Simulation summary

At the r²SCAN level, low-density amorphous InGaZnO$_{4}$ (4.75 g/cm³) with one O atom replaced by Cl (site mean, E$_{F}$ set to the CBM, μ values = ½E(Cl$_{2}$) and ½E(O$_{2}$)) (remark: a learned potential made the glass; not checked against measurements) shows a defect formation energy, q = +1 of 1.35 eV.